Simulation summary

With DFT (PBE), we obtain for a neutral Ba vacancy in beta-BaFe2S4 (space group I4/m) (28-atom cell) a computed largest energy gap near the Fermi level of 0.215 eV and a computed electronic gap between occupied and empty levels of 0.000 eV. With EAM (force field), we obtain for L12 CuNi₃ an enthalpy of mixing ΔH_mix with respect to pure Fm-3m nickel and Fm-3m copper of 21.25 meV/atom. With DFT (PBEsol), we obtain for a neutral N vacancy (VN) (next to 2 Ge and 1 Si) in ordered Si₁.₅Ge₁.₅N₄ (space group R3, #146) (calculated in a cell of 28 atoms) (remark: doubtful: the moment doesn't fit the electron count, so bands are partly filled on this k-mesh) a net spin magnetisation per cell of 0.854 Bohr magnetons and a largest atomic spin magnetic moment of 0.156 Bohr magnetons. Calculations on a neutral Ge vacancy in Li2Be2GeS (space group P4mm) (24-atom cell) with DFT-LDA (remark: doubtful: the moment doesn't fit the electron count, so bands are partly filled on this k-mesh) yield a computed electronic gap between occupied and empty levels of 0.000 eV. With DFT (PBE), we obtain for Se₂Te (space group P4₃2₁2, #96) a cell length a of 6.522 angstrom and a c of 9.184 angstrom. With DFT (PBEsol), we obtain for the (11-20) surface of CdSiCTe (space group R3m) (5.8 Å film) a valence band maximum below the vacuum level of 5.2 eV. Calculations on the (110) surface of Al3PN2 (space group Cmc21) (15.1 Å film) with PBE0@PBE yield a valence band maximum below the vacuum level of 6.6 eV. With PET-MAD-S 1.6 (machine-learned potential), we obtain for the (010) surface of AgBiS (space group Pnma) (6.6 Å film) a surface formation energy of 0.3 J m⁻². Calculations on the (10-10) surface of wurtzite AlP (space group P63mc) (10.0 Å film) with AM05 yield a valence band maximum below the vacuum level of 5.5 eV. Calculations on the (101) surface of CuO (space group P42/mmc) (10.1 Å film) with BLYP+U yield a near-Fermi-level density of states (DOS, window half-width ≈ 0.2 eV) of 0.501 states/eV per atom. With DFT (PBE), we obtain for Ru substituting for Co in CoNiSi4 (space group R-3m) (1 in 4) (remark: doubtful: it includes the strain energy of another functional's geometry) a substitution energy of 0.8 eV. Calculations on a neutral Pt vacancy (next to 1 Ge, 6 Pt and 3 Si) in Pt8GeSi3 (space group P2/m) (24-atom cell) with r2SCAN meta-GGA yield a near-Fermi-level density of states (DOS, window half-width ≈ 0.4 eV) of 0.298 states/eV per atom.